With r2SCAN, we obtain for the silicon adatom on a (211)-oriented, Si-terminated surface of CuAl2-structure Ta2Si (surface atoms repositioned to the most stable arrangement identified in the cell of the ideal termination) (remark: not checked against measurements; a lower path may exist; this form of the face wouldn't be stable in equilibrium) an attempt frequency ν0 (Vineyard) across [-111] of 12 THz and a size of the imaginary frequency along the reaction coordinate at the transition state, jump across [-111] of 3.1 THz.
With r2SCAN, we obtain for the Si adatom on Si/Ti-terminated C54 TiSi2(100) (ideal cut, with a the shortest axis and c the longest) (remark: not checked against measurements; a lower path may exist; this ideal face wouldn't be stable in equilibrium; the path runs obliquely to this direction) a Vineyard prefactor for hopping along [0-11] of 33 THz and a magnitude of the imaginary frequency at the saddle point, along [0-11] of 1.9 THz.
With r2SCAN, we obtain for V_Si on the Si–Ta-terminated C40 TaSi2(11-20) surface (lowest-energy termination, no surface reconstruction) (remark: not checked against measurements; its lowest form is Si vacancy plus Si on Ta's site plus Ta on Si's site; this ideal face wouldn't be stable in equilibrium) a Vineyard prefactor for hopping along [001] of 25 THz and a magnitude of the imaginary frequency at the saddle point, along [001] of 2.3 THz.
With r2SCAN, we obtain for Si adatom on C49 HfSi2(001) (Hf/Si-terminated) (non-reconstructed surface) (remark: not checked against measurements; a lower path may exist; uses lower magnetic states in which it wasn't relaxed; this ideal face wouldn't be stable in equilibrium) an attempt frequency ν0 (Vineyard) across [100] of 44 THz and a size of the imaginary frequency along the reaction coordinate at the transition state, jump across [100] of 2.7 THz.
With r2SCAN, we obtain for the Al vacancy on Al-terminated CsCl-type OsAl(111) (ideal cut, lowest-energy termination) (remark: not checked against measurements; its lowest form is Os vacancy plus Os on Al's site; this ideal face wouldn't be stable in equilibrium; uses lower magnetic states in which it wasn't relaxed) an attempt frequency (Vineyard) of 18 THz and an abs(ν_imag) at the saddle point of 2.6 THz.
Calculations on an Ir vacancy in the (100) surface of fcc Ir (non-reconstructed surface) with r2SCAN (remark: not checked against measurements) yield an attempt frequency (Vineyard) of 58 THz and an abs(ν_imag) at the saddle point of 0.8 THz.
Calculations on the W self-adatom on the (310) face of BCC W (non-reconstructed surface) with r2SCAN (remark: not checked against measurements) yield an attempt frequency ν0 (Vineyard) across [001] of 7.3 THz and a size of the imaginary frequency along the reaction coordinate at the transition state, jump across [001] of 1.8 THz.
With r2SCAN, we obtain for the Ni vacancy on Si-terminated fluorite NiSi2(111) (lowest-energy termination, no surface reconstruction) (remark: not checked against measurements; a lower path may exist; a lower form of the defect may exist; this ideal face wouldn't be stable in equilibrium) an attempt frequency (Vineyard) of 86 THz and an abs(ν_imag) at the saddle point of 3.3 THz.
Calculations on Lu_ad on Lu/Si-terminated LuSi(001) (CrB type) (non-reconstructed surface) with r2SCAN (remark: not checked against measurements; uses lower magnetic states in which it wasn't relaxed; this ideal face wouldn't be stable in equilibrium) yield a Vineyard prefactor for hopping along [100] of 11 THz and a magnitude of the imaginary frequency at the saddle point, along [100] of 0.1 THz.
With r2SCAN, we obtain for the Rh vacancy on Al/Rh-terminated CsCl-type RhAl(211) (ideal cut) (remark: not checked against measurements; uses lower magnetic states in which it wasn't relaxed; this ideal face wouldn't be stable in equilibrium) a Vineyard prefactor for hopping along [01-1] of 17 THz and a magnitude of the imaginary frequency at the saddle point, along [01-1] of 1.5 THz.
With r2SCAN, we obtain for the Al vacancy on Al/Lu-terminated L12 Al3Lu(100) (ideal cut, lowest-energy termination) (remark: not checked against measurements; uses lower magnetic states in which it wasn't relaxed) an attempt frequency (Vineyard) of 110 THz and an abs(ν_imag) at the saddle point of 3.0 THz.
Calculations on a Pd self-interstitial in Pd2Si (dipalladium silicide) (#189) with r2SCAN (remark: not checked against measurements; the vibrations may not be converged with the k-points; the crystal distorts easily, so it may depend on the cell; may be far off, as the crystal is nearly unstable; an unusually small prefactor, for which the harmonic approximation is untested) yield a Vineyard attempt frequency along c of 0.00078 THz.
With r2SCAN, we obtain for the Cu vacancy on Al-terminated C2/m CuAl(11-1) (outermost atoms shifted to the lowest minimum found at (1×1) periodicity, cell choice β = 125°) (remark: not checked against measurements; a lower path may exist; another, rearranged cut of this plane is lower; this form of the face wouldn't be stable in equilibrium) an attempt frequency ν0 (Vineyard) across [1-10] of 46 THz and a size of the imaginary frequency along the reaction coordinate at the transition state, jump across [1-10] of 1.5 THz.
Calculations on a missing Si atom in CoSi2 (cobalt disilicide) (#225) with r2SCAN (remark: not checked against measurements; the vibrations may not be converged with the k-points) yield a Vineyard attempt frequency of 70 THz.
With r2SCAN, we obtain for a single niobium atom adsorbed on the Si-terminated (10-11) facet of NbSi2 in the C40 structure (surface atoms repositioned to the most stable arrangement identified in the cell of the ideal termination) (remark: not checked against measurements; its lowest form is Nb on Si's site plus Si adatom; a lower path may exist; uses lower magnetic states in which it wasn't relaxed; this form of the face wouldn't be stable in equilibrium) an attempt frequency ν0 (Vineyard) across [010] of 2.1 THz and a size of the imaginary frequency along the reaction coordinate at the transition state, jump across [010] of 2.7 THz.
Calculations on V_Si on the Si-terminated (112) surface of ThSi2-type LaSi2 (lowest-energy termination, no surface reconstruction) with r2SCAN (remark: not checked against measurements; this ideal face wouldn't be stable in equilibrium) yield an attempt frequency ν0 (Vineyard) across [-110] of 77 THz and a size of the imaginary frequency along the reaction coordinate at the transition state, jump across [-110] of 5.2 THz.